Computed values

short-circuited CoSi2(001)/Hf0.5Zr0.5O2(001)/CoSi2(001) capacitor with a ferroelectric Pca2_1 film and Si-terminated electrodes, 8 cation planes thick, ordered alloy, fluorite-type CoSi2 strained to fit the film, abrupt single-domain model, polarization counted from cubic fluorite, with 1/2 O added and 1/2 H added for each outermost cation at its top interface, polarized toward the top interface, planes counted from the interface that the polarization points away from by r2SCAN+rVV10 (remark: not checked against measurements; the electrode is strained by up to 5.1%; an electrode reconstructed) => out-of-plane polar off-centering of cations relative to anions in cation plane 8 0.24 Å
zero-bias junction of FE Hf0.5Zr0.5O2(001) (Pca2_1) with N-terminated TiN(111) on both sides, 8 cation planes thick, ordered alloy, rock-salt TiN strained to fit the film, abrupt single-domain model, polarization counted from cubic fluorite, with 1/2 O added for each outermost cation at its top interface, polarized toward the top interface, planes counted from the interface that the polarization points away from by r2SCAN+rVV10 (remark: not checked against measurements; an electrode reconstructed) => out-of-plane polar off-centering of cations relative to anions in cation plane 8 0.40 Å